Computed values

step in which adsorbed NH3 and adsorbed Cl react to give adsorbed NH2 and adsorbed HCl on Hf/N-terminated HfN(100) by optB88-vdW//rev-vdW-DF2 (remark: the same calculation in rev-vdW-DF2 missed its lab check; the program warned about an electronic state; freeing the products takes more than this barrier; a lower minimum lies just before the saddle; a reactant or product has no intact minimum) → E_act vs. separately adsorbed reactants 1.99 eV
gas-phase dissociative ionization e⁻ + SnH2(OMe2) → SnH(OMe2) + H⁺ + 2 e⁻ by CCSD(T)//ωB97X-D3(BJ) (remark: not checked against measurements) → thermodynamic threshold (T = 0 K) 16.36 eV
polar o-Hf0.5Zr0.5O2 with 6.25% of the cations replaced by Gd and 1.56% of the O sites left vacant as compensation, (001)-oriented film at 0% biaxial strain, single Hf15Zr15Gd2O63 special quasirandom structure, lowest unconstrained polarization-switching path found for 32 formula units by r2SCAN+rVV10 (remark: not checked against measurements; the path passes a structure below both polar states) → ferroelectric switching energy barrier 33.7 meV per formula unit
reaction Mo((CH3)3CN)2(CH3NCH2)(N(CH3)2)* → Mo((CH3)3CN)2(N(CH3)2)* + CH3NCH2* on Si-terminated Mo3Si(110) by harmonic transition-state theory on RPBE//rev-vdW-DF2 (remark: the barrier may be too low, as DFT didn't follow the whole path) → decadic logarithm of the forward rate coefficient in s⁻¹ at 200 °C 10.1, decadic logarithm of the forward rate coefficient in s⁻¹ at 300 °C 10.7, decadic logarithm of the forward rate coefficient in s⁻¹ at 400 °C 11.0, log10 of the reverse rate coefficient in s⁻¹ per surface site at 300 °C, for unit coverages of the reacting species 2.0
amorphous In-Ga-Zn oxide (In:Ga:Zn = 4:2:3), O atom (bonded to 2 In, 1 Ga and 1 Zn; 3.45 Å from the defect) at interstitial H (charge +1; as a hydroxyl; nearest metals Zn at 2.5 Å, Zn at 2.5 Å, In at 2.5 Å, Ga at 2.8 Å and Ga at 2.8 Å) by r2SCAN (remark: such values missed their lab check; a learned potential made the glass; the sign means little, as η is near 1) → electric quadrupole coupling constant C_Q of the O-17 nucleus -2.34 MHz, asymmetry parameter η of the electric field gradient tensor 0.90
gas-phase ion-pair formation e⁻ + GaMeI → GaI⁺ + CH3⁻ + e⁻ by PBE0-D3(BJ)//ωB97X-D3(BJ) (remark: not checked against measurements) → thermodynamic threshold (T = 0 K) 10.08 eV
SiBrI adsorbate on (021)-oriented C49 TiSi2 terminated by its Si plane (lattice constants a < c < b) by r2SCAN+rVV10//rev-vdW-DF2 (remark: the same calculation in rev-vdW-DF2 missed its lab check) → formation energy (gas-phase reference states: HBr, SiH4, HI, H2) -2.38 eV
the gas-phase dissociative ionization e⁻ + AsH2(OEt) → AsH2 + OEt⁺ (rearranged) + 2 e⁻ by ωB97M-V//ωB97X-D3(BJ) (remark: not checked against measurements) → thermodynamic threshold (T = 0 K) 9.04 eV
ordered Hf0.5Zr0.5O2 in Pc, #7, hydrogen interstitial defect paired with a hydrogen interstitial defect (H_i–H_i), polar orthorhombic phase, Hf and Zr in alternate (001) planes, charge 0, atom: O with 2 Hf at 2.14 to 2.32 Å and 2 Zr at 2.18 to 2.20 Å, 2.3 Å from the defect by r2SCAN ΔSCF (remark: such values missed their lab check) → O 1s core-level shift relative to the same site in the perfect crystal -0.17 eV, O 1s core-level binding energy shift relative to the average over O sites in the perfect crystal 0.04 eV, initial-state term of ΔEB(O 1s) (defective minus perfect crystal, same site) -0.14 eV, screening contribution to the O 1s binding-energy shift with respect to the corresponding site in the pristine crystal -0.03 eV
monoclinic HfO2 in P21/c, #14, molybdenum substitutional on hafnium (Mo_Hf), -3 charge state, S = 1/2, symmetry close to C1 by DD-PBE0 on HSE06 geometries (remark: this charge is never the stable one) → integrated spin density summed over all Hf sites -0.11 electrons, integrated spin density summed over all Mo sites 0.98 electrons, integrated spin density summed over all O sites 0.12 electrons
the reaction CH3O* → HCHO* + H* on Al-terminated RuAl(100) by optB88-vdW//rev-vdW-DF2 (remark: not checked against measurements) → ΔE_rxn (species adsorbed separately) 0.49 eV
gas-phase reaction SnCl3(NiPr2) → SnHCl3 + iPrN=CMe2 by CCSD(T)//PBE0-D3(BJ) (remark: not checked against measurements) → reaction enthalpy change, ΔH_rxn (298 K) 82.2 kJ/mol
vacancy of N in free-standing monolayer h-BN by r2SCAN+rVV10 (remark: the conduction band edge is a weakly bound state; such values missed their lab check) → Ec − ε(+/0) 3.17 eV, Ec − ε(0/-) 0.97 eV
RuO(acac)* dissociation to Ru(acac)* + O* on the (0001) surface of ruthenium, acac: acetylacetonate by r2SCAN+rVV10//rev-vdW-DF2 (remark: this method puts whole depositions too far uphill) → ΔE_rxn (species adsorbed separately) -0.20 eV
isolated In⁰–Tl⁰ atom pair, lowest state found, E(AB) − E(A) − E(B) by scalar-relativistic PBE0 (remark: not checked against measurements; lacks spin-orbit coupling, which matters here) → pair potential V(r) at r = 2 Å 3.925 eV, pair potential V(r) at r = 2.2 Å 0.924 eV, pair potential V(r) at r = 2.4 Å -0.382 eV, pair potential V(r) at r = 2.6 Å -0.889 eV
diamond cubic Si in Fd-3m, B on Si's site next to Zn on Si's site, net spin 0 μB at charge -1 and 1 μB at charge -2 by DD-r2SCAN (remark: the pair isn't bound at some charges; such values missed their lab check) → vertical emission energy for radiative electron capture at charge state -1 0.12 eV, E_abs for electron photoemission to the conduction band from q = -2 (vertical) 0.61 eV, vertical PL energy, valence band hole captured by the defect at q = -2 0.54 eV, vertical photoionization energy for hole emission from charge state -1 1.03 eV